With DFT (PBEsol), we obtain for K2NiF4-type Ba2ZrO4 (remark: doubtful: it includes the strain energy of another functional's geometry) a formation energy from the elements of -3.16 eV per atom.